{"compound": "vacancy-ordered double perovskite Cl6Cs2W", "system": "selenium on the chlorine site, 1-in-24 replacement", "method": "PBEsol", "remark": "doubtful", "density of states within about 0.4 eV of the Fermi level [states/eV per atom]": 0.700}